DFT results

At the DFT (r2SCAN) level, a (11-20) film of Ni2AgIn2 (about 9 Å thick) shows a WF of 4.41 eV.

According to DFT (PBEsol), a neutral Ir-on-Pt antisite (IrPt) in tetragonal intermetallic W$_{2}$Ir$_{9}$Pt (P4/mmm, no. 123) (48-atom cell) has a near-Fermi-level density of states (DOS, window half-width ≈ 0.4 eV) of 0.688 states/eV per atom.

According to PET-OMat-S (machine-learned potential), Fe4CoGa2 (R-3m) has a lowest optical-branch frequency at the BZ center (negative for an imaginary mode) of 136.3 cm-1.

In the lab, In0.5Al0.5N (alloy, wurtzite, P63mc) shows an optical gap of 2.56 eV (film, sputtered on sapphire, degenerate n-type 10^20-10^21 cm-3, Burstein-Moss shifted). According to MS0, the neutral N vacancy (VN) (next to 3 Al and 1 In) in trigonal ordered In$_{0.5}$Al$_{0.5}$N (P3m1, no. 156) (36-atom cell) has a theoretical largest spacing between adjacent energy levels near the Fermi level of 1.676 eV and a theoretical HOMO-LUMO energy gap ΔE$_{HL}$ of 0.000 eV.

At the DFT (r2SCAN) level, a (100) slab of orthorhombic HfV$_{2}$P (hafnium vanadium phosphide) (Cmcm, no. 63) (6.7 Å film) shows an average nearest-neighbor distance of 2.429 Å, a vertical distance between the film's topmost and bottommost nuclei of 5.264 Å and a shortest nearest-neighbor distance of 2.353 Å.

At the rMS-RPBEl level, Zn2Al3 (P-3m1) shows a near-Fermi-level density of states (DOS, window half-width ≈ 0.2 eV) of 0.355 states/eV per atom.

At the rev-vdW-DF2 level, the neutral K vacancy (VK) in cubic K$_{2}$HfTaO$_{6}$ (potassium hafnium tantalum oxide) (Fm$\bar{3}$m, no. 225) (40-atom cell, from the pure elements) (remark: doubtful: it includes the strain energy of another functional's geometry) shows a formation enthalpy of 4.99 eV.

According to DFT (LDA), orthorhombic ordered Ge$_{0.5}$Si$_{0.5}$O$_{2}$ (Cmmm, no. 65) has a theoretical largest spacing between adjacent energy levels near the Fermi level of 3.062 eV and a theoretical HOMO-LUMO energy gap ΔE$_{HL}$ of 3.062 eV.